LDA run on ThCr2Si2-type Pd₂BaAs₂, (100) surface, 4.5 Å film (remark: doubtful: it includes the strain energy of another functional's geometry) finished: E_surf = 0.91 J/m^2
PBEsol run on cubic Laves phase Rh₂Y, neutral boron interstitial (Bᵢ), 24-atom cell, Rh-rich finished: E_form = 1.35 eV
PBEsol run on ordered Ta₀.₅Nb₀.₅C [#187], (112̄0) surface, 6.1 Å film finished: average nearest-neighbour interatomic distance = 2.099 Å, z_max − z_min of the slab's atomic positions = 4.415 Å, minimum nearest-neighbour distance = 2.024 Å
PBEsol run on AlIn₃Sc₂N₆ [#12] (remark: without LO-TO splitting) finished: ω_max(Γ) = 606 cm-1
LDA run on In2SSe2 [Cm], sheet, 2 layers (remark: doubtful) finished: ionization energy = 6.41 eV
TPSS run on Cr₂ZnO₄ [#141] finished: maximum local spin moment = 2.758 Bohr magnetons
PBEsol run on ordered In₀.₅Ga₀.₅S [#31] finished: calculated smallest direct gap = 1.657 eV
PBE+D3 run on ordered Mg₀.₂₅Cd₀.₂₅Zn₀.₅O [#156] finished: conduction-band effective mass = 0.18 m_0
PBE run on ε-TiO, (101̄0) surface, 11.6 Å film finished: average nearest-neighbour interatomic distance = 2.024 Å, z_max − z_min of the slab's atomic positions = 9.746 Å, minimum nearest-neighbour distance = 1.977 Å
PBE run on AlCdSrSi₂ [#156], (112̄0) surface, 8.6 Å film finished: average nearest-neighbour interatomic distance = 2.673 Å, z_max − z_min of the slab's atomic positions = 7.057 Å, minimum nearest-neighbour distance = 2.498 Å
r2SCAN+D3(BJ) run on Zr₂HfS₂Se₂Te₂ [#5], substitutional tantalum impurity at the zirconium site (TaZr) (site 1 of 2), 1 in 6 finished: energy of substitution = 2.32 eV
PBE run on SnGeSi [#12], (100) surface, 6.2 Å film, hydrogen-capped finished: electron affinity = 3.70 eV
PBEsol run on TiSe [#62] finished: electronic density of states near the Fermi level (within about 0.2 eV) = 0.537 states/eV per atom
r²SCAN run on Al₆Cu₅Ir [#47], neutral copper vacancy (VCu) (next to 8 Al), 24-atom cell, from the pure elements finished: E_form = 0.10 eV
r²SCAN run on SnGe2Te3 [Cm] (remark: doubtful: it includes the strain energy of another functional's geometry) finished: enthalpy of formation = -0.10 eV/atom
PET-OMat-S (machine-learned potential) run on YInZn2Si2N6 [P1] finished: VRH shear modulus G = 75.97 GPa, Young's modulus E in the Hill approximation = 195.7 GPa, ω_max(Γ) of the simulation cell = 861.2 cm-1, energy relative to the composition-weighted average of YZnSiN₃ and InZnSiN₃ in their Cc forms = 2.600 meV/atom, VRH Poisson's ratio = 0.288, longitudinal wave velocity of the polycrystalline aggregate = 6.945 km/s